When CHOH adsorbed on Mo(110) precovered with 5.3 Cl per nm² (1.12 nm² cell) is calculated with r2SCAN+rVV10//rev-vdW-DF2 (remark: the same calculation in rev-vdW-DF2 missed its lab check on clean surfaces; an adsorbed state may be short-lived), the change in adsorption energy from the clean surface (positive if weaker) is 0.45 eV. We ran optB88-vdW//rev-vdW-DF2 on H2 adsorbed on Ru(0001) precovered with 1.9 dmpd per nm² (1.59 nm² cell, dmpd: 2,4-dimethylpentadienyl) (remark: the same calculation in rev-vdW-DF2 missed its lab check on clean surfaces; an adsorbed state may be short-lived; it may split as it lands; the clean surface's cell may differ in width) and found that its change in adsorption energy from the clean surface (positive if weaker) is 0.26 eV. When H2 on Rh(111) at an initial Cp coverage of 1.3 nm⁻² (1.57 nm² cell) is calculated with rev-vdW-DF2 (remark: this method missed its lab check on clean surfaces; it may split as it lands; the clean surface's cell may differ in width), the change in adsorption energy from the clean surface (positive if weaker) is 0.06 eV. When NH2 adsorbed on Ir(111) precovered with 3.1 acac per nm² (1.61 nm² cell, acac: acetylacetonate) is calculated with optB88-vdW//rev-vdW-DF2 (remark: the same calculation in rev-vdW-DF2 missed its lab check on clean surfaces; the layer rearranges into a lower form than its reference; the layer has a lower arrangement that the search missed; the search may have missed a lower arrangement of the layer; the clean surface's cell may differ in width), the change in adsorption energy from the clean surface (positive if weaker) is 0.70 eV.